First-principles data

HfZr4Zn5 (P4/mmm) by r2SCAN => calculated Eg 0.00 eV
ZrTi2C3 (I4/mmm), (110) face, 4.4 Å thick film by HISS => calculated Eg 0.00 eV
Ta5Sn (Cmmm), (010) face, 20.5 Å thick film by r2SCAN+SOC => calculated Eg 0.00 eV
Ti2Ni2Al (P4/mbm), (101) surface, 9.6 Å film by HSEsol => calculated Eg 0.00 eV
SrScAs (P4/nmm) by HSE06 => calculated Eg 0.00 eV
Y3AgZn2 (P4/mmm), (110) face, 10.0 Å thick film by rMS-RPBEl => calculated Eg 0.00 eV
Pt7SnSb2 (I4/mmm) by HSE06 => calculated Eg 0.00 eV
RhTeBr (P2_1/m) by HSE12s => calculated Eg 1.04 eV
Co6Zn2CdSi3 (Cmmm) by HSE06 => calculated Eg 0.00 eV
InAlSe3 (R3m) by LDA+SOC => calculated Eg 0.47 eV
YSc2CuAl3Ge2 (Amm2), (010) face, 11.8 Å thick film by v2-sregTM => calculated Eg 0.00 eV
Al2SnSe (I-42d) by HSE06 => calculated Eg 1.63 eV
Na2IrO4 (C2/m), (001) surface, 15.7 Å film by r2SCAN => calculated Eg 0.00 eV
SrLaAu3 (Cmcm), (110) face, 7.9 Å thick film by HSE06 => calculated Eg 0.00 eV
sodium hexafluoroscandate (Na3ScF6) (P2_1/c), (001) face, 8.1 Å thick film by HSE06 => calculated Eg 8.24 eV
MnFe2Ni (R-3m), (11-20) surface, 3.6 Å film by HSE06 => calculated Eg 0.00 eV
Ti6CoSe2 (P-62m), (10-10) face, 5.9 Å thick film by HSE06 => calculated Eg 0.00 eV
La2AgCu, (110)-oriented film, ~8 Å thick, outermost Ag replaced by Mg by HSE06 => calculated Eg 0.00 eV
Ag4CuIn (P4/mmm), (110) face, 4.2 Å thick film by HISS => calculated Eg 0.00 eV
MgHg2Te3 (Imm2), (100) face, 9.2 Å thick film by TASK => calculated Eg 1.92 eV
Sr4CaS5 (I4/mmm), (100) face, 6.3 Å thick film by HSE06 => calculated Eg 2.16 eV
MgScAu2 (Fm-3m), (110) face, 11.7 Å thick film by HSE12s => calculated Eg 0.00 eV
RbSrSb (P4/nmm) by HSEsol => calculated Eg 1.68 eV
Y3PtAl3Si2 (P-62m), (10-10) face, 5.9 Å thick film by HSE06 => calculated Eg 0.00 eV
ZrTa2WC4, (11-20)-oriented film, ~8 Å thick, outermost Ta replaced by V by PBEsol+DMFT => calculated Eg 0.00 eV
BiSbSe3 (Pmn2_1), 2D sheet, number of layers: 2 by LDA => calculated Eg 0.67 eV
Ta3WSe8 (Cm), 2D sheet, number of layers: 2 by HSE06+D3(BJ) => calculated Eg 0.00 eV
BaAl2Te4 (P4/nbm), (100) face, 12.7 Å thick film by GW (G0W0 from PBEsol) => calculated Eg 3.29 eV
double perovskite strontium cobalt tungstate (I4/m), (100) face, 5.5 Å thick film by PBEsol (remark: not the ground state) => calculated Eg 0.64 eV
AuAg (Pmma), (110) face, 12.2 Å thick film by HSE06 => calculated Eg 0.00 eV
Mg2PtAg3 (P2/m) by PBEsol => calculated Eg 0.00 eV
LaPt2Ni3 (P6/mmm) by HSE06 => calculated Eg 0.00 eV